DFT results

A defect pair of a S-for-O substitution and an O self-interstitial (S_O–Oᵢ) in alpha-quartz silica (P3₂21, trigonal) (charge -1, spin 1/2, about C1 symmetry, nucleus: O with 2 Si at 1.57 to 1.71 Å, 2.72 Å from the atom with the most spin) was studied in r²SCAN on HSE06 geometries (remark: this charge is never the stable one; in a test radical the isotropic part was over 25% off the all-electron value), where its isotropic ¹⁷O HFCC equals -0.79 MHz and its anisotropic ¹⁷O hyperfine coupling constant b (A∥ = a + 2b) equals -2.95 MHz.
Within r²SCAN on HSE06 geometries, a defect pair of an As-for-Ge substitution and a Si-for-Ge substitution (As_Ge–Si_Ge) in tetragonal germania (charge 0, spin 1/2, about C2v symmetry, nucleus: O with 3 Ge at 1.88 to 1.90 Å, 4.34 Å from the atom with the most spin, mean of 2 alike) (remark: this charge is never the stable one; in a test radical the isotropic part was over 25% off the all-electron value) is found to have an isotropic ¹⁷O HFCC of -22.5 MHz and an anisotropic ¹⁷O hyperfine coupling constant b (A∥ = a + 2b) of -1.28 MHz.